Computed values

1. Al3PAsSb (C2221, No. 20), neutral Sb antisite on the P site, 24 atoms per supercell, pure elements as reference: HSE06 (remark: doubtful: it includes the strain energy of another functional's geometry) ΔEf 1.16 eV
2. Hf3TiN4 (P4/mmm, No. 123), neutral N vacancy defect (next to 2 Hf and 4 Ti), 32 atoms per supercell, pure elements as reference: HSE06 (remark: doubtful: it includes the strain energy of another functional's geometry) ΔEf 2.64 eV
3. Ta3W2Mo (Pm, No. 6), neutral Mo vacancy defect, 36 atoms per supercell, pure elements as reference: PBEsol ΔEf 4.10 eV
4. Ti12PtIn3 (P4/mmm), neutral In vacancy (site 2 of 2), 32-atom cell, from the pure elements: HSE06 (remark: doubtful: it includes the strain energy of another functional's geometry) ΔEf 3.82 eV
5. elpasolite-type K2LiFeF6, neutral Li antisite on the Fe site, 40 atoms per supercell, pure elements as reference: r2SCAN ΔEf 4.49 eV
6. Ag8Cu (P-31m, No. 162), neutral Ag vacancy defect (next to 9 Ag and 3 Cu), copper-rich, 27 atoms/cell: HSE06 (remark: doubtful: it includes the strain energy of another functional's geometry) ΔEf 0.72 eV
7. ScRu2P2 (I4/mmm, No. 139), neutral interstitial Ar, 25 atoms per supercell, pure elements as reference: r2SCAN ΔEf 9.10 eV
8. La2AuGe (P4/mmm), neutral Au interstitial, 32-atom cell, from the pure elements: MACE-MPA-0 (machine-learned potential) ΔEf 0.29 eV
9. ScCo4Zn (F-43m, No. 216), neutral Co antisite on the Zn site, 24 atoms per supercell, pure elements as reference: HSE06 (remark: doubtful: it includes the strain energy of another functional's geometry) ΔEf 0.09 eV
10. manganese tungstate (Cmcm, No. 63), neutral O self-interstitial, 36 atoms per supercell, pure elements as reference: PBEsol (remark: not the ground state) ΔEf -1.57 eV
11. GaB4P4Sb (I-4, No. 82), neutral Sb vacancy defect, 40 atoms per supercell, pure elements as reference: r2SCAN+D3(BJ) ΔEf 4.26 eV
12. Y3Pt4Ge4 (C2/m, No. 12), neutral Y self-interstitial, 33 atoms per supercell, pure elements as reference: r2SCAN ΔEf 2.28 eV
13. Hf5Ti2C7 (P-1, No. 2), neutral Ti antisite on the Hf site (site 1 of 3), 42 atoms per supercell, pure elements as reference: LDA (remark: doubtful: it includes the strain energy of another functional's geometry) ΔEf 0.68 eV
14. CrPd2Au (P4/mmm, No. 123), neutral Au antisite on the Pd site, 32 atoms per supercell, pure elements as reference: vdW-DF-C09 (remark: doubtful: it includes the strain energy of another functional's geometry) ΔEf 0.07 eV
15. CdHg2Zn3Te6 (Cm, No. 8), neutral Zn vacancy defect (site 2 of 3), 36 atoms per supercell, pure elements as reference: HSE06 (remark: doubtful: it includes the strain energy of another functional's geometry) ΔEf 3.04 eV
16. PtNi5GeSi5 (Pm, No. 6), neutral Ni vacancy defect (site 1 of 5), 24 atoms per supercell, pure elements as reference: r2SCAN ΔEf 1.85 eV
17. Nb6Mo5Mn (Immm, No. 71), neutral Mo vacancy defect (site 3 of 3), 24 atoms per supercell, pure elements as reference: r2SCAN+rVV10 ΔEf 2.85 eV
18. AgGa6Sn (P4/mmm, No. 123), neutral Sn vacancy defect, 32 atoms per supercell, pure elements as reference: r2SCAN ΔEf -0.15 eV
19. TaNb2CN2 (P3m1, No. 156), neutral Nb antisite on the Ta site (site 2 of 2), 48 atoms per supercell, pure elements as reference: PET-OMat-S (machine-learned potential) ΔEf 0.12 eV
20. Cd2STe (R3m, No. 160), neutral Cd antisite on the Te site (site 2 of 4), 48 atoms per supercell, pure elements as reference: SOGGA (remark: doubtful: it includes the strain energy of another functional's geometry) ΔEf 2.80 eV
21. Zr6RuSn2 (P-62m, No. 189), neutral interstitial H, 27 atoms per supercell, pure elements as reference: r2SCAN ΔEf -0.72 eV
22. MgHgSe2 (I-42d), neutral Mg vacancy, 32-atom cell, from the pure elements: MACE-MPA-0 (machine-learned potential) ΔEf 3.38 eV
23. BaAuIn2Ge (I4mm), neutral Au vacancy, 25-atom cell, from the pure elements: r2SCAN ΔEf 1.48 eV
24. RaSrBr4 (R-3m, No. 166), neutral Sr vacancy defect, 24 atoms per supercell, pure elements as reference: rSCAN (remark: doubtful: it includes the strain energy of another functional's geometry) ΔEf 9.43 eV